Calculated properties

Formula, Case, Functional, Remark, Length of the new P-O bond in the product [Å], Length of the new H-Al bond in the product [Å]
non-crystalline Al2O3 with 7.2 surface OH groups per square nanometer, "reaction PH2(tBu) → PH(tBu)* + H* (PH2(tBu) = (tert-butyl)phosphine), 1.11 nm² surface unit cell", r2SCAN+rVV10, one patch of a glass that a learned potential made; the slab has a lower form, 1.76, 1.58